compound & space group & functional & remark & result \\
\hline
a single Cu adatom at a close-packed step, with Bi in every second site of its edge, of Cu(100) & - & r²SCAN+rVV10 & this method missed its lab check on metal adatoms; the added element's arrangement is assumed; one such structure, met by chance & atomic adsorption energy with respect to the isolated atom, once incorporated into or reconstructing the surface -4.126 eV \\
tetragonal YC2 & I4/mmm & r²SCAN + Boltzmann transport & this method missed its lab check & phonon-limited electrical resistivity along a at 673 K 45.7 μΩ cm; ρ$_{ph}$ along the c axis at 673 K 24.8 μΩ cm; direction-averaged phonon-limited resistivity at 673 K 35.7 μΩ cm \\